First-principles data

| formula | case | theory | remark | result |
|---|---|---|---|---|
| Si30C10O55H30 model of organosilicate glass (SiCOH) with a methyl-to-silicon ratio of 1:3 | reaction Si-O + HBr → Si-Br + H-O of one molecule with one Si-O bond, site selected as typical, Si–O distance 1.63 Å, first shell of 3 O and 1 C for the attacked Si and 2 Si for the leaving O, Si–O–Si = 144° | PBE0-D3(BJ) on r2SCAN+rVV10 geometries | the glass is a bond-switching model; the attacked bond doesn't fully break; a higher saddle may lie on the way | computed gap of the cell at Γ (at the transition state) 5.82 eV |
| Hf2Si2O5N2 in non-crystalline form | reaction Si-O + HBr → Si-Br + H-O of one molecule with one Si-O bond, one typical site, d(Si–O) = 1.59 Å, ∠Si–O–Hf = 129°, attacked Si coordination 4 O, leaving O coordination 1 Si + 1 Hf | r2SCAN+rVV10 | a learned potential made the glass | computed gap of the cell at Γ (before the molecule comes) 3.65 eV |
| amorphous In2O3 | reaction In-O + NH3 → In-NH2 + H-O of one molecule with one In-O bond, at one 2.15 Å bond picked for a low product, with the attacked In bonded to 6 O, and the leaving O to 4 In at angles of 95°, 103° and 124° to the bond | PBE0-D3(BJ) on r2SCAN+rVV10 geometries | a learned potential made the glass | computed gap of the cell at Γ (before the molecule comes) 2.91 eV; computed gap of the cell at Γ (with the molecule beside it, before it reacts) 2.72 eV; computed gap of the cell at Γ (in the product) 2.96 eV |
| GeSe in non-crystalline form | reaction Ge-Se + HCl → Ge-Cl + H-Se of one molecule with one Ge-Se bond, at one 2.48 Å bond picked for a low product, with the attacked Ge bonded to 2 Se and 2 Ge, and the leaving Se to 2 Ge at an angle of 86° to the bond | r2SCAN+rVV10 | a learned potential made the glass | computed gap of the cell at Γ (before the molecule comes) 0.90 eV |
| WO3 in non-crystalline form | reaction W-O + H2 → W-H + H-O of one molecule with one W-O bond, site selected as typical, W–O distance 2.02 Å, first shell of 5 O for the attacked W and 2 W for the leaving O, W–O–W = 170° | PBE0-D3(BJ) on r2SCAN+rVV10 geometries | a learned potential made the glass; its cells are open ones, with large voids; reducing the cations instead may be far more favourable; the attacked bond doesn't fully break | computed gap of the cell at Γ (at the transition state) 3.21 eV; computed gap of the cell at Γ (in the product) 4.17 eV |
| a-Si:H (10% H, H12Si108 cell) | reaction Si-Si + HCl → Si-Cl + H-Si of one molecule with one Si-Si bond, for one 2.37 Å bond taken as typical, between an attacked Si with 4 Si nearest neighbours and a leaving Si with 4, at 90°, 96° and 116° to the bond | PBE0-D3(BJ) on r2SCAN+rVV10 geometries | a learned potential made the glass | computed gap of the cell at Γ (before the molecule comes) 2.33 eV |
| Zn2SiO4 in non-crystalline form | reaction Si-O + CH3OH → Si-OCH3 + H-O of one molecule with one Si-O bond, at one 1.66 Å bond picked for a low transition state and for a low product, with the attacked Si bonded to 4 O, and the leaving O to 1 Si and 2 Zn at angles of 125° and 130° to the bond | PBE0-D3(BJ) on r2SCAN+rVV10 geometries | a learned potential made the glass | computed gap of the cell at Γ (before the molecule comes) 4.85 eV; computed gap of the cell at Γ (with the molecule beside it, before it reacts) 4.77 eV; computed gap of the cell at Γ (in the product) 4.91 eV |
| La2Si2O7 in non-crystalline form | reaction La-O + HBr → La-Br + H-O of one molecule with one La-O bond, for cleavage of one 2.64 Å bond chosen for its low final-state energy, with attack on La bound to 9 O and the leaving O bridging 3 La at 95° and 138° to the cleaved bond | PBE0-D3(BJ) on r2SCAN+rVV10 geometries | a learned potential made the glass | computed gap of the cell at Γ (before the molecule comes) 6.68 eV |
| As2Se3 in non-crystalline form | reaction Se-Se + HF → Se-F + H-Se of one molecule with one Se-Se bond, one bond chosen as typical (2.33 Å), attacked Se coordinated by 1 Se and 1 As, leaving Se by 1 Se and 1 As, angle to the bond 103° | PBE0-D3(BJ) on r2SCAN+rVV10 geometries | a learned potential made the glass; the highest of 2 saddles | computed gap of the cell at Γ (at the transition state) 2.20 eV |
| HfAl2O5 in non-crystalline form | reaction Hf-O + H2 → Hf-H + H-O of one molecule with one Hf-O bond, one typical reaction site, bond length 2.11 Å, first shell of the attacked Hf: 8 O, of the leaving O: 2 Al and 1 Hf at 106° and 113° to the bond | PBE0-D3(BJ) on r2SCAN+rVV10 geometries | a learned potential made the glass | computed gap of the cell at Γ (before the molecule comes) 6.43 eV; computed gap of the cell at Γ (with the molecule beside it, before it reacts) 6.40 eV |
| GeS2 in non-crystalline form | reaction Ge-S + HCl → Ge-Cl + H-S of one molecule with one Ge-S bond, site selected as typical, Ge–S distance 2.22 Å, first shell of 4 S for the attacked Ge and 2 Ge for the leaving S, Ge–S–Ge = 106° | r2SCAN+rVV10 | a learned potential made the glass | computed gap of the cell at Γ (before the molecule comes) 1.73 eV; computed gap of the cell at Γ (with the molecule beside it, before it reacts) 1.77 eV; computed gap of the cell at Γ (at the transition state) 1.69 eV; computed gap of the cell at Γ (in the product) 1.80 eV |
| low-density amorphous SiO2 | reaction Si-O + HCl → Si-Cl + H-O of one molecule with one Si-O bond, one site picked for a low-lying product, d(Si–O) = 1.64 Å, ∠Si–O–Si = 134°, attacked Si bound to 4 O, leaving O to 2 Si | PBE0-D3(BJ) on r2SCAN+rVV10 geometries | the glass is a bond-switching model | computed gap of the cell at Γ (before the molecule comes) 8.32 eV; computed gap of the cell at Γ (with the molecule beside it, before it reacts) 7.80 eV; computed gap of the cell at Γ (at the transition state) 7.15 eV; computed gap of the cell at Γ (in the product) 7.98 eV |
| amorphous sp² network of BN | reaction B-N + H2S → B-SH + H-N of one molecule with one B-N bond, attack at B 3-fold coordinated by N, leaving N 3-fold coordinated by B at 102° and 143° to the reacting bond, one 1.48 Å bond chosen for low TS and product energies | PBE0-D3(BJ) on r2SCAN+rVV10 geometries | the glass is a bond-switching model | computed gap of the cell at Γ (before the molecule comes) 4.21 eV; computed gap of the cell at Γ (with the molecule beside it, before it reacts) 4.20 eV; computed gap of the cell at Γ (in the product) 4.29 eV |
| Si32P4O74 supercell representing PSG with Si/P = 8 | reaction Si-O + H2S → Si-SH + H-O of one molecule with one Si-O bond, site selected as typical, Si–O distance 1.62 Å, first shell of 4 O for the attacked Si and 2 Si for the leaving O, Si–O–Si = 148° | PBE0-D3(BJ) on r2SCAN+rVV10 geometries | the glass is a bond-switching model | computed gap of the cell at Γ (before the molecule comes) 7.79 eV; computed gap of the cell at Γ (with the molecule beside it, before it reacts) 6.62 eV; computed gap of the cell at Γ (at the transition state) 6.78 eV; computed gap of the cell at Γ (in the product) 6.64 eV |
| hydrogenated amorphous carbon (a-C:H) with 36% H (modelled as C96H54) | reaction C-C + HBr → C-Br + H-C of one molecule with one C-C bond, at one 1.58 Å bond picked for a low transition state, with the attacked C bonded to 1 H and 2 C, and the leaving C to 4 C at angles of 91°, 113° and 133° to the bond | PBE0-D3(BJ) on r2SCAN+rVV10 geometries | the glass is a bond-switching model; the highest of 2 saddles | computed gap of the cell at Γ (at the transition state) 3.25 eV |
| amorphous Al3O3N | reaction Al-O + H2 → Al-H + H-O of one molecule with one Al-O bond, at one 1.9 Å bond picked for a low transition state, with the attacked Al bonded to 5 O, and the leaving O to 3 Al at angles of 122° and 145° to the bond | r2SCAN+rVV10 | a learned potential made the glass; the molecule falls apart with no barrier | computed gap of the cell at Γ (in the product) 3.83 eV |
| amorphous InGaZnO4 | reaction In-O + NH3 → In-NH2 + H-O of one molecule with one In-O bond, at one 2.13 Å bond picked as typical, with the attacked In bonded to 5 O, and the leaving O to 1 Ga, 2 Zn and 1 In at angles of 110°, 114° and 116° to the bond | r2SCAN+rVV10 | a learned potential made the glass | computed gap of the cell at Γ (before the molecule comes) 1.49 eV; computed gap of the cell at Γ (with the molecule beside it, before it reacts) 1.48 eV; computed gap of the cell at Γ (at the transition state) 0.92 eV; computed gap of the cell at Γ (in the product) 1.40 eV |
| amorphous SiBCN with 8% H (modelled as Si28B24N54C8H10) | reaction Si-N + CH3OH → Si-OCH3 + H-N of one molecule with one Si-N bond, at one 1.84 Å bond picked for a low transition state and for a low product, with the attacked Si bonded to 4 N, and the leaving N to 3 Si at angles of 108° and 129° to the bond | r2SCAN+rVV10 | the glass is a bond-switching model; this glass's gap and easiest reactions may be those of defects | computed gap of the cell at Γ (before the molecule comes) 2.74 eV; computed gap of the cell at Γ (with the molecule beside it, before it reacts) 2.82 eV; computed gap of the cell at Γ (at the transition state) 2.78 eV; computed gap of the cell at Γ (in the product) 2.82 eV |
| MgAl2O4 in non-crystalline form | reaction Al-O + HF → Al-F + H-O of one molecule with one Al-O bond, Al–O scission at a site chosen as representative, 1.77 Å bond, target Al bound to 4 O, leaving-group O shared by 1 Al and 3 Mg at 104°, 115° and 128° to the cleaved bond | r2SCAN+rVV10 | a learned potential made the glass; the molecule falls apart with no barrier; the attacked bond doesn't fully break | computed gap of the cell at Γ (in the product) 4.23 eV |
| Si28B6P4O75 model of BPSG with three B and two P for every 14 Si | reaction P=O + H2 → P(H)-OH of one molecule with one P=O bond, at one representative 1.45 Å bond, attacked P with P–O bond lengths of 1.45, 1.57, 1.57 and 1.58 Å, double-bonded O bound to 1 P | r2SCAN+rVV10 | the glass is a bond-switching model | computed gap of the cell at Γ (before the molecule comes) 5.78 eV; computed gap of the cell at Γ (with the molecule beside it, before it reacts) 5.83 eV; computed gap of the cell at Γ (at the transition state) 4.30 eV; computed gap of the cell at Γ (in the product) 5.78 eV |
| amorphous MgSiO3 | reaction Mg-O + H2 → Mg-H + H-O of one molecule with one Mg-O bond, at one 1.91 Å bond picked for a low transition state, with the attacked Mg bonded to 5 O, and the leaving O to 1 Si and 2 Mg at angles of 88° and 170° to the bond | r2SCAN+rVV10 | a learned potential made the glass | computed gap of the cell at Γ (before the molecule comes) 4.24 eV; computed gap of the cell at Γ (with the molecule beside it, before it reacts) 4.23 eV |
| amorphous TeO2 | reaction Te-O + H2O → Te-OH + H-O of one molecule with one Te-O bond, at one 1.88 Å bond picked for a low product, with the attacked Te bonded to 3 O, and the leaving O to 2 Te at an angle of 129° to the bond | r2SCAN+rVV10 | a learned potential made the glass | computed gap of the cell at Γ (before the molecule comes) 3.04 eV |